* α-cristobalite SiO2(101) with 4.9 single silanols per nm², etch step (*CH2)SiF3 + HCl(g) → *CH3 + SiClF3(g) (HCl breaking the last Si-C back bond), 1.63 nm² cell: HSE06-D3(BJ)//r2SCAN+rVV10 with a ωB97M-V cluster correction (remark: r2SCAN+rVV10 missed its lab check on barriers) intrinsic activation barrier (referenced to the adsorbed reactants) 2.31 eV, E(TS) − E(separated reactants) 1.86 eV, reverse barrier from the adsorbed products 2.54 eV
* hydroxylated monoclinic ZrO$_{2}$($\bar{1}$11) at 2.3 terminal OH nm⁻², 2.3 bridging OH nm⁻² and 2.3 H$_{2}$O nm⁻², etch step *Zr + *OH + HF(g) + NH3(g) → *Zr-F + H2O(g) + NH3(g) (HF turning OH into H2O, with NH3 as the proton's relay), 1.33 nm² cell: r2SCAN+rVV10 (remark: not checked against measurements; a higher saddle may lie on the way; the saddle covers only a later part of the step) activation energy barrier with the start of the path taken as zero 0.08 eV, E(TS) − E(separated reactants) -2.14 eV
* Si0.5Ge0.5(100)-(2×1), with one Cl on each dimer atom, etch step (*Si)SiCl3 + Cl(g) → *Si• + SiCl4(g) (Cl• breaking the last Si-Si back bond; once the site has reacted with 2 Cl2), at a site where one Si atom starts bonded to Cl at 2.05, Cl at 2.06, Cl at 2.06, Si at 2.46 Å, 1.22 nm² cell: RPBE//r2SCAN+rVV10 (remark: r2SCAN+rVV10 missed its lab check on barriers; includes the strain of a crowded layer; one random arrangement of the alloy; semilocal DFT tends to lower or remove radicals' barriers) ΔE‡ relative to the adsorbed state 0.47 eV, reverse barrier from the adsorbed products 5.51 eV
* clean InP(110) slab, etch step PF3(g) → F (on 1 In) + PF2 (on 1 P) (PF3 breaking its P-F bond), 1.47 nm² cell: rev-vdW-DF2//r2SCAN+rVV10 (remark: not checked against measurements; the saddle may be that of another motion) ΔE‡ relative to the adsorbed state 0.42 eV, energy of the transition state relative to the isolated reactants 0.10 eV, reverse barrier 0.27 eV, overall activation barrier (maximum energy increase from any state to a subsequent one) 0.42 eV
* β-Si3N4(0001) with 6.0 NH2 and 6.0 NH per nm², etch step (*N)2(*NH)Hf(NH2) + HF(g) + H2O(g) → (*N)2(*NH)HfF + H2O(g) + NH3(g) (HF replacing NH2, with H2O as the proton's relay; Hf in place of the reacting Si atom; the site also has a dative bond to *NH), 1.50 nm² cell: HSE06-D3(BJ)//r2SCAN+rVV10 with a ωB97M-V cluster correction (remark: r2SCAN+rVV10 missed its lab check on barriers; a barrierless path may exist; a higher saddle may lie on the way; the saddle covers only a later part of the step; the saddle may be that of another motion) activation energy barrier with the start of the path taken as zero 0.38 eV, E(TS) − E(separated reactants) -2.03 eV, overall energy barrier (largest increase from any state to a subsequent one, including desorption) 1.08 eV
* Ge(100)-(2×1) with one OH and one H per dimer, all OH on the same side of the dimer row, reaction O-H* + SiCl4 → O-SiCl3* + HCl (first ligand exchange), 1.28 nm² cell: ωB97M-V//r2SCAN+rVV10 (remark: r2SCAN+rVV10 missed its lab check on barriers) transition-state energy relative to the adsorbed state 0.32 eV, apparent activation energy (TS relative to the separated reactants) -0.27 eV, reverse barrier from the adsorbed products 0.81 eV, overall energy barrier including desorption (largest rise from any state to a later one) 0.37 eV
* bare zinc-blende ZnS(110), etch step (*Cl)(*SH)2ZnCl → the surface without it + ZnCl2(g) (ZnCl2 leaving; once the site has reacted with 2 HCl), 1.22 nm² cell: rev-vdW-DF2//r2SCAN+rVV10 (remark: not checked against measurements; no saddle was found) forward activation energy 0.95 eV
* otherwise adsorbate-free InSb(110) surface, reaction Cl* + H* → HCl(g) (recombinative desorption) at two bonded surface atoms (In-Cl and Sb-H), 1.80 nm² cell: RPBE//r2SCAN+rVV10 (remark: r2SCAN+rVV10 missed its lab check on barriers) activation energy barrier (E$_{a}$) 0.98 eV, reverse barrier from the adsorbed products 0.53 eV